ordered Mg₀.₅Hg₀.₅Te₀.₅Se₀.₅ [R3m], temperature: 300; DFT-HSE06; lattice contribution to the thermal conductivity at 300 K, maximum over all directions (Boltzmann transport, HSE06): 3.25 W/(m K); directionally averaged lattice thermal conductivity κ_L of the isotopically pure crystal at 300 K from the HSE06 phonon BTE: 2.97 W/(m K); τ_4ph⁻¹/τ_tot⁻¹ for heat-carrying phonons at T = 300 K (HSE06, Boltzmann equation): 27.9 %; mean free path above which phonons carry half of the heat at 300 K (Boltzmann transport, HSE06): 27.7 nm; aa component of the lattice thermal conductivity tensor at 300 K (phonon Boltzmann equation, DFT-HSE06): 3.25 W/(m K); phononic thermal conductivity κ_ph parallel to the crystallographic b axis at 300 K from the BTE at the HSE06 level: 3.25 W/(m K)
Ti₄WC₄N [R3̄m]; Eliashberg theory (on r²SCAN's linear response, with PBEsol's spin-orbit correction); Sommerfeld coefficient γ (r2SCAN, SOC-corrected where applicable): 14.58 mJ/(mol K²); anisotropic Migdal–Eliashberg critical temperature T_c (r²SCAN, SOC-corrected where applicable): 11.2 K; electron-phonon coupling constant λ: 0.84; superconducting transition temperature from isotropic Eliashberg theory: 10.5 K; r2SCAN pairing gap variation over the Fermi surface, with spin-orbit correction if any: 69 %; clean-limit λ_L (r2SCAN, SOC-corrected where applicable): 56 nm
CaAl2P2 [P63/mmc], (10-10) surface; DFT-r2SCAN; workfunction: 3.57 eV
Cu₂MgGeSe₄ [I4̄2m]; strained cells' levels (r²SCAN, without spin-orbit coupling); electron DP constant: 5.0 eV
chalcopyrite CuAlTe₂; r²SCAN+rVV10; net magnetization: 0.00 μ_B/atom
Cu2BeGeSe4 [I-4]; r²SCAN with independent particles and HSE06's gap; polarization anisotropy of the absorption onset: 0.15 eV; ε_∞ (IPA): 8.47
TaCoSi [Pnma]; DFT-r2SCAN; shear modulus: 150 GPa; Young's modulus: 377 GPa
CoZr₂Se₄ [C2/m]; DFT-r2SCAN; average volume per atom: 21.2 A^3/atom
Zn₄O₃S [I4̄2m]; DFT-r2SCAN; ρ: 5.29 g/cm3; energy relative to competing phases: 68 meV atom⁻¹; cohesive energy E_c: 3.58 eV atom⁻¹
ordered HgSn₀.₅Si₀.₅P₂ [I4̄]; DFT-HSE06; formation energy from the elements: -0.08 eV atom⁻¹
Bi2OS2 [P4/nmm]; Meep, on r²SCAN+rVV10 with the gap of HSE06; wire-grid polarizer extinction ratio at 248 nm: 41.3 dB; wire-grid polarizer transmittance at 248 nm: 40 %
CuCdGaS₃ [C222₁]; DD-r²SCANH with spin-orbit coupling; theoretical band gap: 2.05 eV
Na₃Si₃N₅ [P1̄]; DFT-r2SCAN; ρ: 2.85 g/cm3; energy relative to competing phases: 56 meV atom⁻¹; cohesive energy E_c: 4.70 eV atom⁻¹
antiperovskite La3InN [Pm-3m]; DFT-r2SCAN; λ⟨ω²⟩ (r2SCAN, with any SOC correction): 129 meV²; r2SCAN logarithmically averaged phonon energy ħω_log, with the spin-orbit coupling correction if any: 14.1 meV
half-Heusler MgPtSb [F-43m]; phonons alone in r²SCAN, at 300 K; electronic mean free path ℓ at T = 300 K calculated with r²SCAN: 10.4 nm
MnCo₅Ga₂ [I4/mmm]; r²SCAN+rVV10; net magnetization: 1.30 μ_B/atom